Calculations on the (1 1 0) face of MgHg$_3$Te$_4$ (Pmn2$_1$) (terminated by HgTe over HgTe, HgTe and MgTe, from the bulk band edges) with DFT-HSE06 yield an E$_{vac}$ − E$_{CBM}$ of 4.69 eV. With r2SCAN with HSE06 band edges, we obtain for Mo at an interstitial site ($\mathrm{Mo_{i}}$) in tetragonal BTO (P4mm) (remark: further charges may be stable; By its imaginary polar vibration the perfect crystal would distort at 0 K, and these numbers are for the undistorted form) a (2+/+) double donor level above the valence band of 2.80 eV and a (2+/+) double donor level below the conduction band of 0.52 eV. With DFT-r2SCAN, we obtain for the (1 0 1) face of La$_3$Cu$_2$Sn$_2$ (Immm) (terminated by a half-occupied layer of La over La and Sn) a work function φ of 2.72 eV. Calculations on the (1 0 0) face of anti-ReO3 copper(I) nitride (terminated by a half-occupied layer of Cu over Cu$_2$N, from the bulk band edges) with DFT-HSE06 yield a valence band maximum below the vacuum level of 3.08 eV. With DFT-HSE06, we obtain for a F-for-O substitution (FO) in Sr$_3$Al$_3$Ge$_2$SbO$_{14}$ (P321) (Wyckoff position 2d (1/3, 2/3, 0.82)) a (+/−) transition level above the valence band of 4.03 eV and a (+/−) transition level below the conduction band of 1.44 eV. Calculations on Li2UI6 (P-31c) with r2SCAN+rVV10 yield an exfoliation energy normalised by in-plane area of 11.9 meV/Å^2, an exfoliation energy E$_{exf}$ of 62 meV atom⁻¹ and a monolayer ionization potential of 6.12 eV. Calculations on F on O's site in SrO2 (Pnma) (site 4c at 0.37 0.25 0.57) with DFT-HSE06 (remark: further charges may be stable) yield a (0/−) acceptor level above the valence band of 0.81 eV and a (0/−) acceptor level below the conduction band of 3.44 eV. Calculations on a Br-for-S substitution (BrS) in zinc phosphorus trisulfide (Zn$_2$P$_2$S$_6$) (C2/m) (on the 8j site with fractional coordinates 0.25, 0.33, 0.25) with r2SCAN+rVV10 with HSE06 band edges (remark: further charges may be stable) yield a zero-phonon line energy E$_{ZPL}$ for capture of a hole by the defect with charge -1 of 1.69 eV, a d$_{FC}$ (hole capture, initial charge state -1) of 0.67 eV, a mean energy of the phonons coupled to hole capture by a centre of charge -1 of 24 meV, a lower bound on the Huang–Rhys factor S for hole capture in charge state -1 of 27.8, a classical barrier for nonradiative hole capture in charge state -1 of 0.38 eV and a PL band maximum ħω_max for radiative capture of a VBM hole in charge state -1 of 1.02 eV.